| Compound | Space group | System | Theory | Remark | Result |
|---|---|---|---|---|---|
| beta-gallium oxide | - | As_{O} center, O site type: 3 × Ga at mean 1.91 Å, spin polarization 0 μB at q = +1 and 1 μB at q = 0, metastable minimum used for q = +1 | HSE | a lower electronic state was found; one charge is never the lowest (negative U); such values missed their lab check | reorganisation energy λ for q = +1, starting at the q = 0 equilibrium geometry 1.72 eV |
| monoclinic HfO2 | P21/c | P on O's site, on the O site with 3 Hf neighbours at a mean 2.08 Å, net spin 0 μB at charge +1 and 1 μB at charge 0 | HSE | it has rearranged away from the named sites; a lower electronic state was found; one charge is never the lowest (negative U); such values missed their lab check | reorganisation energy λ for q = +1, starting at the q = 0 equilibrium geometry 2.16 eV; Huang–Rhys factor for lattice relaxation after the charge-state change 0 → +1, evaluated in charge state +1 46; effective harmonic phonon energy of the q = +1 potential energy curve in the +1/0 configuration coordinate diagram 44 meV; reorganisation energy λ for q = 0, starting at the q = +1 equilibrium geometry 1.78 eV; Huang–Rhys factor for lattice relaxation after the charge-state change +1 → 0, evaluated in charge state 0 67; effective harmonic phonon energy of the q = 0 potential energy curve in the +1/0 configuration coordinate diagram 23 meV |
| wurtzite gallium nitride | P63mc | N_{i} center, spin magnetic moments of 1 and 0 μB in charge states 0 and -1, respectively | r²SCAN | such values missed their lab check | reorganisation energy λ for q = 0, starting at the q = -1 equilibrium geometry 0.67 eV; Huang–Rhys factor for lattice relaxation after the charge-state change -1 → 0, evaluated in charge state 0 12; effective harmonic phonon energy of the q = 0 potential energy curve in the 0/-1 configuration coordinate diagram 49 meV; reorganisation energy λ for q = -1, starting at the q = 0 equilibrium geometry 0.67 eV; Huang–Rhys factor for lattice relaxation after the charge-state change 0 → -1, evaluated in charge state -1 12; effective harmonic phonon energy of the q = -1 potential energy curve in the 0/-1 configuration coordinate diagram 48 meV |
| monoclinic ZrO2 | P21/c | Co on Zr's site, net spin 4 μB at charge +1 and 5 μB at charge 0 | r²SCAN | the same atoms are lower as another defect; the spin is unsure; from an extrapolated curve; such values missed their lab check | reorganisation energy λ for q = +1, starting at the q = 0 equilibrium geometry 0.93 eV; Huang–Rhys factor for lattice relaxation after the charge-state change 0 → +1, evaluated in charge state +1 28 |
| low quartz (silica) | - | nearest-neighbor Mg_{Si}–H_{i} pair, net magnetization 0 μB (q = +1), 1 μB (q = 0), metastable geometry for q = 0 | r²SCAN | it has rearranged away from the named sites; such values missed their lab check | reorganisation energy λ for q = 0, starting at the q = +1 equilibrium geometry 4.52 eV |
| β-silicon nitride | - | As_{N} center, at the N site with 3 Si neighbors (average distance 1.74 Å), spin moment 0 μB in the -2 charge state and 1 μB in the -3 charge state | DD-r2SCAN | it has rearranged away from the named sites; one charge is never the lowest (negative U); such values missed their lab check | reorganisation energy λ for q = -2, starting at the q = -3 equilibrium geometry 1.25 eV; Huang–Rhys factor for lattice relaxation after the charge-state change -3 → -2, evaluated in charge state -2 49; effective harmonic phonon energy of the q = -2 potential energy curve in the -2/-3 configuration coordinate diagram 22 meV; reorganisation energy λ for q = -3, starting at the q = -2 equilibrium geometry 1.22 eV; Huang–Rhys factor for lattice relaxation after the charge-state change -2 → -3, evaluated in charge state -3 48; effective harmonic phonon energy of the q = -3 potential energy curve in the -2/-3 configuration coordinate diagram 22 meV |
| C | Fd-3m | Hf on C's site, net spin 1 μB at charge +1 and 0 μB at charge 0 | DD-r2SCAN | such values missed their lab check | reorganisation energy λ for q = +1, starting at the q = 0 equilibrium geometry 0.28 eV; Huang–Rhys factor for lattice relaxation after the charge-state change 0 → +1, evaluated in charge state +1 7.6; effective harmonic phonon energy of the q = +1 potential energy curve in the +1/0 configuration coordinate diagram 37 meV; reorganisation energy λ for q = 0, starting at the q = +1 equilibrium geometry 0.29 eV; Huang–Rhys factor for lattice relaxation after the charge-state change +1 → 0, evaluated in charge state 0 7.3; effective harmonic phonon energy of the q = 0 potential energy curve in the +1/0 configuration coordinate diagram 40 meV |
| InGaZnO4 (IGZO) | P2/m | Zn_{In} center, ordered cation arrangement, at the In site with 6 O nearest neighbours, mean distance 2.19 Å, net magnetization 1 μB in charge state 0 and 0 μB in charge state -1, metastable structure in charge state -1 | DD-r2SCAN | such values missed their lab check | reorganisation energy λ for q = 0, starting at the q = -1 equilibrium geometry 0.73 eV; Huang–Rhys factor for lattice relaxation after the charge-state change -1 → 0, evaluated in charge state 0 25; effective harmonic phonon energy of the q = 0 potential energy curve in the 0/-1 configuration coordinate diagram 22 meV; reorganisation energy λ for q = -1, starting at the q = 0 equilibrium geometry 1.28 eV; Huang–Rhys factor for lattice relaxation after the charge-state change 0 → -1, evaluated in charge state -1 41; effective harmonic phonon energy of the q = -1 potential energy curve in the 0/-1 configuration coordinate diagram 27 meV |
| α-alumina | - | C_{i} center, net magnetization 1 μB (q = +1), 0 μB (q = 0), metastable geometry for q = +1 | HISS | one charge is never the lowest (negative U); such values missed their lab check | reorganisation energy λ for q = +1, starting at the q = 0 equilibrium geometry 1.56 eV; Huang–Rhys factor for lattice relaxation after the charge-state change 0 → +1, evaluated in charge state +1 19; effective harmonic phonon energy of the q = +1 potential energy curve in the +1/0 configuration coordinate diagram 75 meV; reorganisation energy λ for q = 0, starting at the q = +1 equilibrium geometry 1.61 eV; Huang–Rhys factor for lattice relaxation after the charge-state change +1 → 0, evaluated in charge state 0 20; effective harmonic phonon energy of the q = 0 potential energy curve in the +1/0 configuration coordinate diagram 75 meV |
| diamond cubic Si | Fd-3m | Ge on Si's site next to interstitial H, net spin 1 μB at charge 0 and 0 μB at charge -1, in a metastable form at charge 0 | HISS | one charge is never the lowest (negative U); such values missed their lab check | reorganisation energy λ for q = 0, starting at the q = -1 equilibrium geometry 0.15 eV; Huang–Rhys factor for lattice relaxation after the charge-state change -1 → 0, evaluated in charge state 0 7.7; effective harmonic phonon energy of the q = 0 potential energy curve in the 0/-1 configuration coordinate diagram 19 meV; reorganisation energy λ for q = -1, starting at the q = 0 equilibrium geometry 0.17 eV; Huang–Rhys factor for lattice relaxation after the charge-state change 0 → -1, evaluated in charge state -1 8.4; effective harmonic phonon energy of the q = -1 potential energy curve in the 0/-1 configuration coordinate diagram 20 meV |
| 4H-SiC | P63mc | interstitial H next to interstitial H, net spin 1 μB at charge -1 and 0 μB at charge -2 | r²SCAN | one charge is never the lowest (negative U); the pair isn't bound at some charges; such values missed their lab check | reorganisation energy λ for q = -1, starting at the q = -2 equilibrium geometry 0.45 eV; Huang–Rhys factor for lattice relaxation after the charge-state change -2 → -1, evaluated in charge state -1 6.8; effective harmonic phonon energy of the q = -1 potential energy curve in the -1/-2 configuration coordinate diagram 59 meV; reorganisation energy λ for q = -2, starting at the q = -1 equilibrium geometry 0.66 eV; Huang–Rhys factor for lattice relaxation after the charge-state change -1 → -2, evaluated in charge state -2 8.8; effective harmonic phonon energy of the q = -2 potential energy curve in the -1/-2 configuration coordinate diagram 71 meV |
| zinc-blende Si0.5Ge0.5 | - | nearest-neighbor Sb_{Si}–Va_{Ge} pair, chemically ordered alloy, total spin moment of 1 μ_B in the 0 charge state and 0 μ_B in the -1 charge state | r²SCAN | the same atoms are lower as another defect; may be a broken-symmetry spin state; it has rearranged away from the named sites; a lower electronic state was found; such values missed their lab check | reorganisation energy λ for q = -1, starting at the q = 0 equilibrium geometry 0.03 eV |